Q: What does PBEsol give for Pt3Fe (Pm-3m) (on the lattice of Ni3Fe)?
A: The mean density of states in a window of roughly ±0.2 eV centred on EF is 1.099 states/eV per atom, the Fermi-surface average of vF is 3.735 10⁵ m/s, the spin polarization near the Fermi level is -31.22 % and the maximum atom-resolved spin moment is 2.402 Bohr magnetons.
As measured, unstrained Pt3Fe (phase not stated) has an ordered moment of 3.3 μB (for Fe).

Q: What does PBE+D3(BJ) give for GaAlNAs (Pmm2) (-3% uniaxial strain along [001])?
A: The mean density of states in a window of roughly ±0.2 eV centred on EF is 0.119 states/eV per atom, the E_strain is 2.672 meV atom⁻¹ and the tension-positive uniaxial stress is -2.066 GPa.

Task: estimate the PBEsol+SOC result for SnTe (Fm-3m) (on the lattice of GeTe) (remark: doubtful).
Answer: mean density of states in a window of roughly ±0.2 eV centred on EF 0.117 states/eV per atom

Task: estimate the PBEsol result for InBSb2 (P-4m2) (+2% biaxial strain in the (001) plane, other dimensions held).
Answer: mean density of states in a window of roughly ±0.2 eV centred on EF 0.144 states/eV per atom

Task: estimate the PBE result for PtPd2Cd (C2/m) (+1.5% biaxial strain in the (100) plane).
Answer: mean density of states in a window of roughly ±0.2 eV centred on EF 0.848 states/eV per atom and Fermi-surface average of vF 3.262 10⁵ m/s

Task: estimate the revPBE result for NbZr2CN2 (Immm) (on the lattice of HfZr2CN2).
Answer: mean density of states in a window of roughly ±0.2 eV centred on EF 0.367 states/eV per atom

Task: estimate the r2SCAN result for HfZrN2 (P-6m2).
Answer: mean density of states in a window of roughly ±0.2 eV centred on EF 0.248 states/eV per atom

Q: What does PBEsol give for Ca3Zr3Sn2C2 (P-4m2) (-1% biaxial strain in the (100) plane)?
A: The mean density of states in a window of roughly ±0.2 eV centred on EF is 0.488 states/eV per atom, the E_strain is 2.951 meV atom⁻¹ and the average in-plane stress (σxx + σyy)/2 (tensile > 0) is -2.261 GPa.